CaLa2PdPt2Sn3 (space group Amm2) was studied in r²SCAN, where its states at the Fermi level per eV per atom of its element (Ca 3d) equals 0.22, its states at the Fermi level per eV per atom of its element (La 5d) equals 0.45, its states at the Fermi level per eV per atom of its element (La 4f) equals 0.058, its states at the Fermi level per eV per atom of its element (Pd 4d) equals 0.17, its states at the Fermi level per eV per atom of its element (Pt 5d) equals 0.16 and its states at the Fermi level per eV per atom of its element (Sn 5s) equals 0.037.
Sc10Si3As3 (space group P-62m) was studied in r²SCAN, where its interband ε2 (3 eV) equals 12 and its interband ε2 (5 eV) equals 9.1.